Computed values

r2SCAN-D4//ωB97X-D3(BJ) run on gas-phase negative ion formation via e⁻ + LaCl2Br → LaCl2⁻ + Br (remark: not checked against measurements) finished: thermochemical reaction threshold ΔE(0 K) = 3.47 eV
optB88-vdW//rev-vdW-DF2 run on SiHF* on Mo(111) (remark: the same calculation in rev-vdW-DF2 missed its lab check; some starts fell apart, so it may be short-lived) finished: ΔEf (vs. HF(g), SiH4(g), H2(g)) = -3.04 eV
PBEsol run on a single Ir adatom at an A step (with a square microfacet), with Ti in every second site of its edge, of Ir(111) (remark: the same calculation in r2SCAN+rVV10 missed its lab check on barriers; the added element's arrangement is assumed) finished: terrace hopping barrier, upper terrace = 0.518 eV, Ed for hopping along the lower side of the step edge = 1.433 eV, step-descent barrier by hopping, from the upper step edge = 0.896 eV, Ehrlich–Schwoebel barrier for hopping (step-descent saddle energy minus terrace saddle energy) = -0.382 eV, descent saddle-point energy for the exchange mechanism, relative to the upper-edge adsorption site = 0.109 eV, Ehrlich–Schwoebel barrier for exchange (step-descent saddle energy minus terrace saddle energy) = -1.169 eV
r²SCAN run on amorphous mixed oxide of indium, gallium and zinc in the atomic proportions 5:1:6, In atom (neighbours O at 2.08, 2.12, 2.13, 2.15, 2.26 and 2.46 Å; nearest metal Zn at 3.02 Å), undefected host, quenched structure no. 4 (remark: not checked against measurements; a learned potential made the glass) finished: initial-state In 1s binding energy relative to the average for indium in the defect-free film = -0.31 eV